Formula & Functional & Remark & Free energy change ΔG for the reaction at 700 K, 1 bar [kJ mol⁻¹] \\
\hline
gas-phase reaction Mo(CO)5(NMe3) → Mo(CO)5 + NMe3 & ωB97M-V//PBE0-D3(BJ) & this method missed its lab check & 9 \\